rhombohedral Mo6Nb (10-10) in R-3 (6.8 Å thick) was studied in r2SCAN, where its surface energy equals 3.20 J/m².